Computed values

When SnGe3Si12 [R3m] is calculated with PET-MAD-S 1.6 (machine-learned potential), the lowest optical phonon at the zone centre (negative if imaginary) is 41.17 cm⁻¹.

We ran SevenNet-0 (machine-learned potential) on β-TaNO [P21/c] and found that its lowest optical phonon at the zone centre (negative if imaginary) is 88.26 cm⁻¹.

We ran PBEsol+D3 on rock-salt CsF (+3% biaxial strain in the (001) plane) and found that its lowest optical phonon at the zone centre (negative if imaginary) is 103.6 cm⁻¹.

When 1T-HfS2 (-3% biaxial strain in the (0001) plane) is calculated with MACE-MPA-0+D3(BJ) (machine-learned potential), the lowest optical phonon at the zone centre (negative if imaginary) is 188.8 cm⁻¹.

We ran optB88-vdW on cooperite (PtS) and found that its lowest optical phonon at the zone centre (negative if imaginary) is 97.60 cm⁻¹.

We ran PBE on Al2CS [R3m] (-1.2% biaxial strain in the (0001) plane) and found that its lowest optical phonon at the zone centre (negative if imaginary) is 145.3 cm⁻¹ and its mean electronic relative permittivity is 7.000.

We ran PET-MAD-S 1.6 (machine-learned potential) on Ge3Si [P63mc] (+4.5% shear strain between [0001] and [1-100]) and found that its lowest optical phonon at the zone centre (negative if imaginary) is 53.37 cm⁻¹.

When Ag2FBr [Amm2] is calculated with PET-MAD-S 1.6 (machine-learned potential), the lowest optical phonon at the zone centre (negative if imaginary) is -30.99 cm⁻¹.

When rhombohedral ordered AlP0.5Sb0.5 [R3m] (+0.5% biaxial strain in the (0001) plane) is calculated with LDA, the lowest optical phonon at the zone centre (negative if imaginary) is 75.09 cm⁻¹.

We ran GFN1-xTB (tight binding) on 2H-WSe2 [P63/mmc] (+2% biaxial strain in the (0001) plane) and found that its lowest optical phonon at the zone centre (negative if imaginary) is 21.22 cm⁻¹.

When cubic NaCuO (sodium copper oxide) [F-43m] is calculated with SevenNet-0 (machine-learned potential), the lowest optical phonon at the zone centre (negative if imaginary) is -72.47 cm⁻¹.

When WAlN2 [Pmm2] is calculated with PET-OMat-S (machine-learned potential), the lowest optical phonon at the zone centre (negative if imaginary) is 137.5 cm⁻¹.